DFT results

At the r2SCAN+rVV10 level, the etch step (*Si)2(*SiH)Si(OH) + H2O2(g) → (*Si)2Si(OH)2 + *SiH(OH) (H2O2 breaking the Si-Si dimer bond) on (2×1)-reconstructed Si(100) carrying one H on every dimer atom (1.18 nm² slab cell) (remark: not checked against measurements) shows an E_ads of the reactant prior to reaction (more negative = stronger binding) of -0.43 eV and a ΔE from the separated reactants to the product of -5.59 eV.